DFT results

## MnFe2Sb2(PO4)6 (space group R-3)
r2SCAN+U results
u_rms,∥c(Mn, 298 K): 0.082 Å
square root of the mean-square displacement (MSD) of Mn along an axis normal to c at 298 K: 0.126 Å
u_rms,∥c(Fe, 298 K): 0.066 Å
square root of the mean-square displacement (MSD) of Fe along an axis normal to c at 298 K: 0.077 Å
u_rms,∥c(Sb, 298 K): 0.068 Å
square root of the mean-square displacement (MSD) of Sb along an axis normal to c at 298 K: 0.062 Å